ωB97M-V/SMD//B3LYP-D4 run on the aqueous oxidation of the Ge-Si bond of Ge(GeH3)(SiH3)(OH)-SiH3 (a cluster model of SiGe) by HO2⁻, 3 further explicit waters, etchant at 1 mol/L, multistep oxidation (remark: this method missed its lab check) finished: electronic energy of the post-reaction complex with respect to the separated reactants = -511.8 kJ/mol
ωB97M-V/SMD//B3LYP-D4 run on Sn silicate Si-O scission by F⁻(aq) (cluster model Si(OH)₃-OSn(OH)₃), 3 further explicit waters, etchant at 1 mol/L, associative path (remark: this method missed its lab check; includes the metal's uptake of water; the metal may hold too few waters; forms with a further bridge, which can be much lower, were left out) finished: electronic energy of the post-reaction complex with respect to the separated reactants = -127.4 kJ/mol
ωB97M-V/SMD//B3LYP-D4 run on aqueous reaction of water with the SiGe model cluster Ge(OH)₂F-SiH₃ that breaks the Ge–Si bond, 3 further explicit waters, in pure water, associative path (remark: this method missed its lab check) finished: electronic energy of the post-reaction complex with respect to the separated reactants = -32.0 kJ/mol
ωB97M-V/SMD//B3LYP-D4 run on Si-N cleavage by F⁻(aq) + NH₄⁺(aq) in Si(NH₂)₃-NHSiH₃ (SiN cluster model), 3 further explicit waters, etchant at 1 mol/L, its parts already together, associative path (remark: this method missed its lab check) finished: electronic energy of the post-reaction complex with respect to the separated reactants = -103.4 kJ/mol
ωB97M-V/SMD//B3LYP-D4 run on the aqueous cleavage of the In-O bond of [In(OH)3-OSi(OH)3]⁻ (a cluster model of a silicate of In) by HF, 3 further explicit waters, etchant at 1 mol/L, a path on which the metal first binds the new group (remark: this method missed its lab check; includes the metal's uptake of water; the metal may hold too few waters; forms with a further bridge, which can be much lower, were left out) finished: electronic energy of the post-reaction complex with respect to the separated reactants = -85.2 kJ/mol
ωB97M-V/SMD//B3LYP-D4 run on the aqueous cleavage of the Si-H bond of Si(SiH3)(OH)2-H (a cluster model of silicon) by OH⁻, 3 further explicit waters, etchant at 1 mol/L, associative path (remark: this method missed its lab check) finished: electronic energy of the post-reaction complex with respect to the separated reactants = -145.2 kJ/mol
ωB97M-V/SMD//B3LYP-D4 run on cleavage of the Si–N bond in the silicon nitride model cluster Si(NH₂)₂F-NHSiH₃ by aqueous HF₂⁻ in the presence of NH₄⁺, 3 further explicit waters, etchant at 1 mol/L, its parts already together, associative path (remark: this method missed its lab check) finished: electronic energy of the post-reaction complex with respect to the separated reactants = -178.3 kJ/mol
ωB97M-V/SMD//B3LYP-D4 run on the aqueous cleavage of the Si-O bond of Si(OH)3-OSi(OH)3 (a cluster model of SiO2) by H2SO4, 3 further explicit waters, etchant at 1 mol/L, its parts already together, associative path (remark: this method missed its lab check) finished: electronic energy of the post-reaction complex with respect to the separated reactants = -41.2 kJ/mol
ωB97M-V/SMD//B3LYP-D4 run on aqueous reaction of water with the SiO₂ model cluster Si(OH)₃-OSiF₃ that breaks the Si–O bond, 3 further explicit waters, in pure water, associative path (remark: this method missed its lab check) finished: electronic energy of the post-reaction complex with respect to the separated reactants = -31.9 kJ/mol
ωB97M-V/SMD//B3LYP-D4 run on Si–O bond-breaking reaction between H₃PO₄ and the borosilicate glass model anion Si(OH)₃-OB(OH)₃⁻ under aqueous conditions, 3 further explicit waters, etchant at 1 mol/L, associative path (remark: this method missed its lab check) finished: electronic energy of the post-reaction complex with respect to the separated reactants = -85.0 kJ/mol
ωB97M-V/SMD//B3LYP-D4 run on Ge–Ge oxidation by H₂O₂(aq) in the GeF₃-GeH₃ cluster model of Ge, 3 further explicit waters, etchant at 1 mol/L, multistep oxidation (remark: this method missed its lab check) finished: electronic energy of the post-reaction complex with respect to the separated reactants = -434.7 kJ/mol
ωB97M-V/SMD//B3LYP-D4 run on the aqueous cleavage of the Ge-O bond of Ge(OH)3-OGeH3 (a cluster model of GeO2) by HF with H3O⁺, 3 further explicit waters, etchant at 1 mol/L, its parts already together, associative path (remark: this method missed its lab check) finished: electronic energy of the post-reaction complex with respect to the separated reactants = -61.4 kJ/mol
ωB97M-V/SMD//B3LYP-D4 run on the aqueous cleavage of the Si-O bond of Si(OH)3-OAl(OH)3⁻ (a cluster model of a silicate of Al) by acid hydrolysis with H3O⁺, 3 further explicit waters, etchant at 1 mol/L, associative path (remark: this method missed its lab check; includes the metal's uptake of water; the metal may hold too few waters; forms with a further bridge, which can be much lower, were left out) finished: electronic energy of the post-reaction complex with respect to the separated reactants = -71.2 kJ/mol
ωB97M-V/SMD//B3LYP-D4 run on aqueous W-O scission with H₂O₂ as the etching species (no O-O cleavage, WO₂(OH)-OWO₂OH cluster for WO₃), 3 further explicit waters, etchant at 1 mol/L, a path on which the metal first binds the new group (remark: this method missed its lab check; includes the metal's uptake of water; the metal may hold too few waters; forms with a further bridge, which can be much lower, were left out) finished: electronic energy of the post-reaction complex with respect to the separated reactants = -60.0 kJ/mol
ωB97M-V/SMD//B3LYP-D4 run on H₃PO₄-assisted hydrolysis of the Si–N bond in the silicon nitride cluster model Si(NH₂)₃-N(SiH₃)₂ in aqueous solution, 3 further explicit waters, etchant at 1 mol/L, associative path (remark: this method missed its lab check) finished: electronic energy of the post-reaction complex with respect to the separated reactants = -175.0 kJ/mol
ωB97M-V/SMD//B3LYP-D4 run on F⁻ attack on the germanium model cluster Ge(OH)₃-GeH₃ with Ge–Ge bond rupture in aqueous solution, 3 further explicit waters, etchant at 1 mol/L, associative path (remark: this method missed its lab check) finished: electronic energy of the post-reaction complex with respect to the separated reactants = -53.3 kJ/mol
ωB97M-V/SMD//B3LYP-D4 run on ring opening of SiH₂(SiH₂)₅ (an amorphous Si cluster model) by OH⁻ in aqueous solution at the Si-Si bond of SiH₂-SiH₂, 3 further explicit waters, etchant at 1 mol/L, associative path (remark: this method missed its lab check) finished: electronic energy of the post-reaction complex with respect to the separated reactants = -121.9 kJ/mol
ωB97M-V/SMD//B3LYP-D4 run on the aqueous cleavage of the Si-Sb bond of SiH2(OH)-SbH2 (a cluster model of antimony-doped silicon) by F⁻, 3 further explicit waters, etchant at 1 mol/L, associative path (remark: this method missed its lab check) finished: electronic energy of the post-reaction complex with respect to the separated reactants = -91.3 kJ/mol
ωB97M-V/SMD//B3LYP-D4 run on aqueous cleavage of the In-O bond of [In(OH)3-OSi(OH)3]⁻ (a cluster model of a silicate of In) by HF with H3O⁺, 3 further explicit waters, etchant at 1 mol/L, its parts already together, a path on which the metal first binds the new group (remark: this method missed its lab check; includes the metal's uptake of water; the metal may hold too few waters; forms with a further bridge, which can be much lower, were left out) finished: electronic energy of the post-reaction complex with respect to the separated reactants = -170.7 kJ/mol
ωB97M-V/SMD//B3LYP-D4 run on aqueous cleavage of the Si-O bond of Si(OH)-O at a corner of the prism Si6O9, on the edge between its two triangles, whose other corners bear H (a cluster model of SiO2) by water (helped by H3PO4), 3 further explicit waters, etchant at 1 mol/L, associative path (remark: this method missed its lab check) finished: electronic energy of the post-reaction complex with respect to the separated reactants = -26.5 kJ/mol
ωB97M-V/SMD//B3LYP-D4 run on aqueous cleavage of the P-O bond of PO(OH)2-OPO(OH)2 (a cluster model of phosphosilicate glass) by HF with H3O⁺, 3 further explicit waters, etchant at 1 mol/L, its parts already together, associative path (remark: this method missed its lab check) finished: electronic energy of the post-reaction complex with respect to the separated reactants = -110.0 kJ/mol
ωB97M-V/SMD//B3LYP-D4 run on aqueous oxidation of the Si-P bond of SiH2(OH)-PH2 (a cluster model of phosphorus-doped silicon) by H2O2, 3 further explicit waters, etchant at 1 mol/L, multistep oxidation (remark: this method missed its lab check) finished: electronic energy of the post-reaction complex with respect to the separated reactants = -455.7 kJ/mol
ωB97M-V/SMD//B3LYP-D4 run on aqueous-phase Si–N bond cleavage by H2O in the silicon nitride model cluster Si(NH₂)₂F-NHSiH₃, 4 further explicit waters, in pure water, associative path (remark: this method missed its lab check) finished: electronic energy of the post-reaction complex with respect to the separated reactants = -138.0 kJ/mol
ωB97M-V/SMD//B3LYP-D4 run on reaction of H₂SO₄ with Zr(OH)₃–OZr(OH)₃ (model compound for ZrO₂) that cleaves the Zr–O linkage in aqueous solution, 3 further explicit waters, etchant at 1 mol/L, its parts already together, a path on which the metal first binds the new group (remark: this method missed its lab check; includes the metal's uptake of water; the metal may hold too few waters; forms with a further bridge, which can be much lower, were left out) finished: electronic energy of the post-reaction complex with respect to the separated reactants = -200.7 kJ/mol
ωB97M-V/SMD//B3LYP-D4 run on splitting of the Si–N linkage of Si(NH₂)₃-NH₂ (a molecular model of silicon nitride) by a pair of HF molecules in aqueous media, 3 further explicit waters, etchant at 1 mol/L, its parts already together, associative path (remark: this method missed its lab check) finished: electronic energy of the post-reaction complex with respect to the separated reactants = -205.9 kJ/mol
ωB97M-V/SMD//B3LYP-D4 run on aqueous cleavage of the Si-O bond of Si(OH)3-OPO(OH)2 (a cluster model of phosphosilicate glass) by water (helped by H3PO4), 3 further explicit waters, etchant at 1 mol/L, associative path (remark: this method missed its lab check) finished: electronic energy of the post-reaction complex with respect to the separated reactants = -71.1 kJ/mol
ωB97M-V/SMD//B3LYP-D4 run on aqueous cleavage of the Si-O bond of Si(OSi(OH)3)(OH)2-OSi(OH)3 (a cluster model of SiO2) by HF, 3 further explicit waters, etchant at 1 mol/L, associative path (remark: this method missed its lab check) finished: electronic energy of the post-reaction complex with respect to the separated reactants = -70.3 kJ/mol
ωB97M-V/SMD//B3LYP-D4 run on aqueous etch step in which OH⁻ breaks the Si-O bond of the Zr-silicate cluster Si(OH)₃-OZr(OH)₃, 3 further explicit waters, etchant at 1 mol/L, associative path (remark: this method missed its lab check; includes the metal's uptake of water; the metal may hold too few waters; forms with a further bridge, which can be much lower, were left out) finished: electronic energy of the post-reaction complex with respect to the separated reactants = -137.0 kJ/mol
ωB97M-V/SMD//B3LYP-D4 run on aqueous cleavage of the Si-O bond of Si(CH=CH2)(OH)2-OSiH3 (a cluster model of a low-k film or a silane's monolayer) by HF, 3 further explicit waters, etchant at 1 mol/L, associative path (remark: this method missed its lab check) finished: electronic energy of the post-reaction complex with respect to the separated reactants = -50.7 kJ/mol
ωB97M-V/SMD//B3LYP-D4 run on aqueous cleavage of the Si-H bond of Si(OSiH3)3-H (a cluster model of silicon's native oxide) by OH⁻ with N(CH3)4⁺, 3 further explicit waters, etchant at 1 mol/L, its parts already together, associative path (remark: this method missed its lab check) finished: electronic energy of the post-reaction complex with respect to the separated reactants = -155.0 kJ/mol
ωB97M-V/SMD//B3LYP-D4 run on aqueous cleavage of the Si-O bond of Si(OH)3-OAl(OH)3⁻ (a cluster model of a silicate of Al) by water (helped by H3PO4), 3 further explicit waters, etchant at 1 mol/L, associative path (remark: this method missed its lab check; includes the metal's uptake of water; the metal may hold too few waters; forms with a further bridge, which can be much lower, were left out) finished: electronic energy of the post-reaction complex with respect to the separated reactants = -70.7 kJ/mol
ωB97M-V/SMD//B3LYP-D4 run on H₃O⁺-assisted cleavage of the Si–Ge bond by HF in water for the Si(GeH₃)(OH)₂-GeH₃ cluster model of SiGe, 3 further explicit waters, etchant at 1 mol/L, its parts already together, associative path (remark: this method missed its lab check) finished: electronic energy of the post-reaction complex with respect to the separated reactants = -159.9 kJ/mol